| Formula | Symmetry | System | Method | Remark | Result |
|---|---|---|---|---|---|
| GeSi3 | I-42d | -3% uniaxial strain along [100] | LC-ωPBE | - | cell volume per atom 20 Å3/atom |
| PdF3 (palladium trifluoride) | R-3c, rhombohedral | - | HSE | doubtful: it relaxed to a cell whose proportions differ from the given one's by over 8% | average DOS within approximately ±0.2 eV of the Fermi level 0.311 states/eV per atom |
| Zn5RhCa | P4/mmm, tetragonal | - | HSE | without LO-TO splitting | highest Γ-point phonon frequency 232 cm^-1 |
| Sn3Ge8Pb | P3m1 | -2.25% biaxial strain in the (11-20) plane, other dimensions held | rVV10 | - | E(ε) − E(0) 10.41 meV per atom; direction-averaged in-plane stress σip (positive for tension) -2.589 GPa |
| Hg3SSe2 | P31m, trigonal | - | Stillinger-Weber (force field) | - | cell volume per atom 27 Å3/atom |
| chalcopyrite SnCdSb2 | - | - | HSE | - | calculated band-gap energy 0.2 eV |
| Pd2LaSr | P4/mmm, tetragonal | - | PBEsol+SOC | doubtful: it includes the strain energy of another functional's geometry | formation enthalpy -0.6 eV/atom |
| ZnIrBa2O6 | Fm-3m, cubic | -2% (001) biaxial strain | PET-OMat-S (machine-learned potential) | not the ground state | lowest zone-center optical phonon frequency (negative if imaginary) 60.75 cm^-1 |
| monoclinic aluminum niobate | - | - | HSE12s | - | calculated band-gap energy 5.4 eV |
| MoZrTaP3 | R3, rhombohedral | - | r²SCAN | - | formation enthalpy -1.0 eV/atom |
| HgMg2Te3 | Cc, monoclinic | - | HSE | - | average bond length from Te to its 4 closest atoms 2.813 angstrom |
| YAlF6 | Fm-3m | +3% biaxial strain in the (001) plane | mBEEF | - | cell volume per atom 17 Å3/atom |